Calculated properties

crystal, theory, remark, result
SiH₃I* → SiH₃* + I* on Ni/Si-terminated NiSi(111), r²SCAN+rVV10//rev-vdW-DF2, the same calculation in rev-vdW-DF2 missed its lab check; the saddle is mainly another motion than the bond's breaking, E_a from the adsorbed reactant 0.23 eV; TS energy vs. gas-phase reactant -0.36 eV
the reaction CHCC* → CCC* + H* on Si-terminated ZrSi2(021) (axes c < a < b), RPBE//rev-vdW-DF2, -, E_a from the adsorbed reactant 1.47 eV
elementary step SiHN(CH₃)₂* → N(CH₃)₂* + SiH* on Si-terminated PtSi(011) (b < a < c setting), RPBE//rev-vdW-DF2, -, E_a from the adsorbed reactant 0.58 eV
hydrogen transfer from adsorbed BH₂N(C(CH₃)(NCH₃))(CH₃) to the Ru(0001) surface leaving adsorbed BHN(C(CH₃)(NCH₃))(CH₃), optB88-vdW//rev-vdW-DF2, the same calculation in rev-vdW-DF2 missed its lab check, E_a from the adsorbed reactant 0.18 eV; TS energy vs. gas-phase reactant -3.09 eV